DFT results

At the PBE+D3 level, monoclinic B₃Ca₅FO₉ (space group Cm) shows an energy of formation of -3.07 eV per atom.
At the RPBE level, orthorhombic BiClO₂Pb (space group Cmcm) shows an energy of formation of -1.17 eV per atom.
According to MACE-MPA-0 (a learned potential that was trained on PBE), at its own relaxed structure and not DFT's, hauerite (manganese disulfide) (space group Pa3̄) has an energy of formation of -0.33 eV per atom. When it is measured, the formation enthalpy is -0.7732 eV/atom (hauserite, 298.15 K).
According to LAK, monoclinic BGSe (space group Pc) has an energy of formation of -1.03 eV per atom.